{"compound": "YOsB4", "space_group": "Pbam", "system": "r2SCAN structure, axes c < a < b", "method": "r2SCAN + Boltzmann transport with a constant mean free path", "remark": "not checked against measurements", "transverse orbital magnetoresistance Δρ/ρ (averaged over three axes, with field times mean free path at 100 T nm) [%]": 1.9, "transverse orbital magnetoresistance Δρ/ρ (averaged over three axes, with field times mean free path at 1000 T nm) [%]": 49, "longitudinal orbital magnetoresistance Δρ/ρ (averaged over three axes, with field times mean free path at 100 T nm) [%]": 0.63, "longitudinal orbital magnetoresistance Δρ/ρ (averaged over three axes, with field times mean free path at 1000 T nm) [%]": 12}
{"compound": "YPt2Sn", "space_group": "P6_3/mmc", "system": "r2SCAN structure", "method": "r2SCAN + Boltzmann transport with a constant mean free path", "remark": "not checked against measurements", "transverse orbital magnetoresistance Δρ/ρ (averaged over three axes, with field times mean free path at 100 T nm) [%]": 1.3, "transverse orbital magnetoresistance Δρ/ρ (averaged over three axes, with field times mean free path at 1000 T nm) [%]": 34, "longitudinal orbital magnetoresistance Δρ/ρ (averaged over three axes, with field times mean free path at 100 T nm) [%]": 0.93, "longitudinal orbital magnetoresistance Δρ/ρ (averaged over three axes, with field times mean free path at 1000 T nm) [%]": 25}
{"compound": "PdTeI", "space_group": "P4_2/mmc", "system": "r2SCAN structure", "method": "HSE06 + Boltzmann transport with a constant mean free path", "remark": "not checked against measurements; without dispersion, so weakly bound layers or chains may lie too far apart", "transverse orbital magnetoresistance Δρ/ρ (averaged over three axes, with field times mean free path at 100 T nm) [%]": 1.2, "transverse orbital magnetoresistance Δρ/ρ (averaged over three axes, with field times mean free path at 1000 T nm) [%]": 47, "longitudinal orbital magnetoresistance Δρ/ρ (averaged over three axes, with field times mean free path at 100 T nm) [%]": 0.79, "longitudinal orbital magnetoresistance Δρ/ρ (averaged over three axes, with field times mean free path at 1000 T nm) [%]": 12}
{"compound": "AlB2-type magnesium diboride", "space_group": "P6/mmm", "system": "r2SCAN structure", "method": "r2SCAN + Boltzmann transport with a constant mean free path", "remark": "not checked against measurements", "transverse orbital magnetoresistance Δρ/ρ (averaged over three axes, with field times mean free path at 100 T nm) [%]": 0.23, "transverse orbital magnetoresistance Δρ/ρ (averaged over three axes, with field times mean free path at 1000 T nm) [%]": 14, "longitudinal orbital magnetoresistance Δρ/ρ (averaged over three axes, with field times mean free path at 100 T nm) [%]": 0.065, "longitudinal orbital magnetoresistance Δρ/ρ (averaged over three axes, with field times mean free path at 1000 T nm) [%]": 3.9}